When Ta2ZnAl (I4/mmm, #139) is calculated with HSE, the atomic volume is 16.4 Å³ per atom. When Os3As2 (P-3m1, #164) (strained +1.5% in shear between [0001] and [11-20]) is calculated with PET-OMat-S (machine-learned potential), the lowest ω_opt(Γ) (< 0 if imaginary) is 74.90 1/cm.